Q: What does DD-PBE0 on HSE06 geometries give for a substitutional Bi atom in Si (charge 0, spin 1/2, about Td symmetry, nucleus: Si with 4 Si at 2.36 Å, 6.67 Å from the atom with the most spin, mean of 4 alike) (remark: the cell is far too small for this state; the isotropic part lacks core polarization)?
A: The ²⁹Si Fermi contact term is -6.28 MHz and the ²⁹Si dipolar hyperfine coupling T (A∥ = a$_{iso}$ + 2T) is -0.09 MHz.

Task: estimate the PBEsol on HSE06 geometries result for a B-on-Si substitution complexed with a B-on-Si substitution in 3C-CSi (F-43m) (3C polytype, charge -1, spin 1/2, about Cs symmetry, nucleus: Si with 4 C at 1.87 to 1.90 Å, 1.87 Å from the atom with the most spin, mean of 2 alike) (remark: the isotropic part lacks core polarization).
Answer: ²⁹Si Fermi contact term 20.2 MHz and ²⁹Si dipolar hyperfine coupling T (A∥ = a$_{iso}$ + 2T) 0.42 MHz